DFT results

formula, system, functional, remark, net Rh gain per ALD cycle at a substrate temperature of 300 °C [atoms/nm²], net Rh gain per ALD cycle at a substrate temperature of 400 °C [atoms/nm²]
Rh thermal ALD on Rh(111) with Rh(acac)(CO)₂ as the precursor and NH₃ as the co-reactant, "doses: 10 Pa for 2 s then 100 Pa for 10 s, with 5 s purges, acac: acetylacetonate", a mean-field microkinetic model on rev-vdW-DF2 (worse than guessing on published processes), "this model missed its lab check; the model has no sink for the precursor's carbon, so any that stays limits growth; saturation is unsure, as dense layers rebuild the surface; by-products leave only because the model's crowding weakens their binding; unlimited, CVD-like growth from an endless supply of gas, with solid C favoured", 2.7, 52